With HSE, we obtain for As-vacancy defect near the interface between Al2O3 and In0.5Ga0.5As(110) (7.1 Å into the In0.5Ga0.5As from interface 1, the upper (110) face of In0.5Ga0.5As against Al2O3, at a site bonded to 2 Ga + 2 In) (remark: one site in one model; a metastable level; this method missed its lab check) an Et − Ev (0/-1), In0.5Ga0.5As of 0.45 eV, a distance below the In0.5Ga0.5As CBM of the Fermi level at which charge states 0 and -1 have equal formation energy of 0.07 eV, a (0/-1) charge transition level above the VBM of amorphous Al2O3 of 4.48 eV and a conduction band minimum of amorphous Al2O3 minus the (0/-1) charge transition level of 0.95 eV.